* wollastonite (CaSiO3) (space group P-1): r2SCAN shifted to the HSE06 gap zero-frequency electronic refractive index 1.62, optical dielectric constant 2.63, real part of the complex refractive index at 589 nm 1.63, long-wavelength birefringence 0.011, birefringence value (Δn) at λ = 589 nm 0.012, Vd 69 [measured: refractive index 1.632 (wollastonite, at 589 nm, single listed value), size of the birefringence 0.014 (wollastonite, triclinic, at 589 nm, natural mineral)]
* FeCo2RhN (space group P4/mmm): DFT (r2SCAN) wavelength of the dip in reflectivity 630 nm, reflectivity at the dip 50 %